DFT results

According to PBEsol+SOC, La3Te2S (space group P-3m1, no. 164) has a ΔSC of 0.017 meV, a λL of 61 nm, a SC coherence length (ξ) of 4300 nm, a γ (with electron-phonon mass enhancement) of 13 mJ/(K² mol of formula units), a density of states at the Fermi level for both spins of 0.69 per eV per atom and an ωp of 3.8 eV. At the r2SCAN+rVV10 level, thorium oxytelluride (space group P4/nmm, no. 129) (for T = 600 K) shows a grain-interior phonon thermal conductivity parallel to a at 100 nm grain size of 2.8 W/m·K, a lattice thermal conductivity along the b axis within a single 100 nm grain of 2.8 W/m·K and a lattice thermal conductivity κL of an individual 100 nm crystallite along the c axis of 1.0 W/m·K. According to DFT-r2SCAN, CuSnF6 (space group C2/c, no. 15) (for T = 300 K) has a median phonon mean free path for heat conduction of 12 nm, a median vg (heat carriers) of 2.1 km/s and a τ_median of heat-conducting phonons of 5.4 ps. At the DFT-r2SCAN level, Ag2CdSiSeS3 (space group Cm) shows a single-crystal elastic constant C44 of 21.3 GPa, a single-crystal elastic constant C55 of 17.3 GPa, a single-crystal elastic constant C66 of 10.5 GPa, a single-crystal elastic constant C15 of 0.1 GPa, a single-crystal elastic constant C25 of 1.2 GPa and a single-crystal elastic constant C35 of 1.4 GPa. At the r2SCAN+U level, vanadium monoxide (space group Pmmn, no. 59) shows a coefficient of thermal expansion (CTE) in the a direction at 300 K of 5.9 ppm/°C, a linear thermal expansion coefficient αb at 300 K of 8.5 ppm/°C and an axial thermal expansivity αc at 300 K of 10.9 ppm/°C. According to DFT-r2SCAN, LaYO2Te (space group I4mm, no. 107) (remark: signs depend on the cell's orientation) has an ionic part of the EO coefficient r33 of 1.53 pm/V, an ionic part of the EO coefficient r51 of -0.58 pm/V and an ionic part of the EO coefficient r13 of -0.26 pm/V. At the PBEsol+U level, Y6IrO12 (space group R-3) shows a frequency of the highest polar LO mode of 655 cm-1. According to DFT-r2SCAN, delafossite AgRhO2 (space group R-3m) (at 600 K) has a phonon thermal conductivity along the a axis of 30 W/m·K, a b-direction phonon thermal conductivity kph of 30 W/m·K and a lattice thermal conductivity along the c axis of 16 W/m·K. At the DFT-r2SCAN level, CoRu (space group Pmma) (at 600 K) shows an upper cut-off frequency enclosing 50% of the integrated spectral thermal conductivity κ(ω) of 149 cm-1 and an upper cut-off frequency enclosing 90% of the integrated spectral thermal conductivity κ(ω) of 211 cm-1. According to r2SCAN and HSE06, PtVO4 (space group I4_1md, no. 109) has a maximum squared thickness-shear coupling factor of 0.4 %, a maximum e31,f of 0.55 C m⁻² and a (e31,f²/ε)_max of 2.0 GPa. According to r2SCAN+rVV10, Ba3V2S8 (space group R-3m, no. 166) has a shortest V–S distance of 2.13 angstrom and a shortest Ba–S distance of 3.06 angstrom. At the DFT-r2SCAN level, Sr2Pd3O8 (space group R-3m, no. 166) shows a frequency ω of the strongest infrared-active mode of 480 cm-1, an intensity of the strongest IR band of 5575 km/mol, a total IR intensity of 8370 km/mol and a frequency of the highest polar LO mode of 658 cm-1. According to HSE06+SOC, hole transport in ZnInAsTe (space group R3m, no. 160) has a (PF/τ)_max (900 K, abs(S) ≥ 100 μV/K) of 35 ×10¹⁰ W/(m K² s). At the r2SCAN+SOC level, ordered Cd0.25Zn0.75O (space group Pmn2_1, no. 31) (remark: The undoped crystal's own electrons and holes change the coefficient by 10 μV/K or more up to 10¹⁹ per cm³ at 900 K, and the second set's often at heavier doping and lower temperature too. Those values, of which some even have their sign reversed, hang on the gap, and on giving electrons and holes the same relaxation time. r2SCAN usually makes a gap too narrow. HSE06 gives these bands a gap of 1.98 eV) shows an undoped electrical conductivity over relaxation time at 600 K of 0.0035 ×10¹⁸ per Ω m s and an undoped electrical conductivity over relaxation time at 900 K of 0.080 ×10¹⁸ per Ω m s. At the DFT-r2SCAN level, Ba2GaSbO6 (space group Fm-3m, no. 225) (for T = 600 K) shows a frequency ω at which the normalized cumulative κL of 100 nm grains reaches 50% of 96 cm-1 and a frequency ω at which the normalized cumulative κL of 100 nm grains reaches 90% of 391 cm-1. According to r2SCAN+SOC, hole transport in bismuth pyrotitanate (space group C2/m, no. 12) has a maximum S²σ/τ at 300 K of 9.9 ×10¹⁰ W/(m K² s), a maximum S²σ/τ at 600 K of 22 ×10¹⁰ W/(m K² s) and a maximum S²σ/τ at 900 K of 29 ×10¹⁰ W/(m K² s). According to r2SCAN+U, Sr3CuFe2O8 (space group Pmm2, no. 25) has an average on-site harmonic force constant for strontium of 105 N/m, an average on-site harmonic force constant for copper of 263 N/m, an average on-site harmonic force constant for iron of 297 N/m and an average on-site harmonic force constant for oxygen of 130 N/m. According to DFT-r2SCAN, Rb2LiPO4 (space group Cmc2_1, no. 36) has a phonon cutoff frequency of 1092 cm-1, a highest longitudinal-optic mode frequency at the Brillouin zone centre of 1091 cm-1, a DOS-weighted average phonon frequency ωav of 390 cm-1, a Debye temperature ΘD based on the mean phonon frequency ⟨ω⟩ of 748 K, a width of the widest forbidden frequency range between phonon bands of 303 cm-1 and a phonon zero-point energy EZP of 72.5 meV/atom. At the r2SCAN and HSE06 level, CaRuO4 (space group I4_1/amd, no. 141) shows an optical dielectric constant of 3.54, an ionic permittivity of 9.68, a refractive index (RI) of 1.88, a linear birefringence of 0.144, a below-gap reflectance of 0.094 and an electronic part of the polarisability (αel) of 9.68 Å³ per formula unit. According to DFT-PBEsol, MnCoGa2 (space group P4/mmm, no. 123) has an electron-phonon resistivity at 300 K of 9.2 micro-ohm cm. At the DFT-r2SCAN level, huntite-type thulium aluminum borate shows an optical dielectric constant of 3.07, an ionic permittivity of 6.81, a refractive index (RI) of 1.75, a linear birefringence of 0.072, a below-gap reflectance of 0.075 and an electronic part of the polarisability (αel) of 17.3 Å³ per formula unit. At the DFT-r2SCAN level, CoV2S4 (space group C2/m) shows a √⟨u²⟩ per Cartesian component for Co at 298 K of 0.094 angstrom, a √⟨u²⟩ per Cartesian component for V at 298 K of 0.074 angstrom and a √⟨u²⟩ per Cartesian component for S at 298 K of 0.075 angstrom. At the HSE06+SOC level, hole transport in silicon pyrophosphate (space group P2_1/c, no. 14) shows a maximum S²σ/τ at 300 K of 9.4 ×10¹⁰ W/(m K² s), a maximum S²σ/τ at 600 K of 20 ×10¹⁰ W/(m K² s) and a maximum S²σ/τ at 900 K of 28 ×10¹⁰ W/(m K² s). According to DFT-HSE06, BaV2O2F8 (space group P-1) has an optical dielectric constant of 2.61, a refractive index (RI) of 1.62, a linear birefringence of 0.055, a below-gap reflectance of 0.055 and an electronic part of the polarisability (αel) of 14.2 Å³ per formula unit. At the r2SCAN+U level, NiMnTeO6 (space group P4_2nm, no. 102) (for T = 600 K) shows a phonon thermal conductivity along the a axis of 11 W/m·K, a b-direction phonon thermal conductivity kph of 11 W/m·K and a lattice thermal conductivity along the c axis of 13 W/m·K. At the r2SCAN+rVV10 level, Ba3AlP3 (space group Cmce, no. 64) (remark: without LO-TO splitting) shows an ω_max(Γ) of 403 cm-1. At the DFT-r2SCAN level, MgScO(BO3) (space group Pmc2_1, no. 26) shows a largest component of the Pockels tensor of 2.21 pm/V, a maximum electro-optic figure of merit n³r of 12.8 pm/V and a maximum electro-optic figure of merit n³r/ε (ε along the field) of 1.42 pm/V. According to r2SCAN+rVV10, AuGaSe2 (space group P42/m) has a √⟨u²⟩ per Cartesian component for Au at 0 K of 0.043 angstrom, a √⟨u²⟩ per Cartesian component for Ga at 0 K of 0.049 angstrom and a √⟨u²⟩ per Cartesian component for Se at 0 K of 0.048 angstrom. At the DFT-r2SCAN level, ZnAl2TeSe3 (space group P1) (remark: signs depend on the cell's orientation) shows a second-order NLO tensor element d14 of 19.4 pm/V, a second-order NLO tensor element d11 of 4.02 pm/V, a second-order NLO tensor element d32 of 3.75 pm/V, a second-order NLO tensor element d13 of 3.23 pm/V, a second-order NLO tensor element d33 of 2.62 pm/V and a second-order NLO tensor element d31 of -2.02 pm/V. According to r2SCAN+rVV10, ordered Hf0.75Zr0.25S2 (space group R-3m, no. 166) (for T = 300 K) has a median heat-carrier speed in the least thermally conductive direction of 1.5 km/s and a median heat-carrier lifetime in the least thermally conductive direction of 48 ps. At the DFT-r2SCAN level, HoAgSe2 (space group P2_12_12_1, no. 19) shows a frequency of the highest polar LO mode of 208 cm-1. At the DFT-r2SCAN level, Mn3Co4Ga (space group I4/mmm, no. 139) shows a √⟨u²⟩ per Cartesian component for Mn at 298 K of 0.059 angstrom, a √⟨u²⟩ per Cartesian component for Co at 298 K of 0.061 angstrom and a √⟨u²⟩ per Cartesian component for Ga at 298 K of 0.064 angstrom.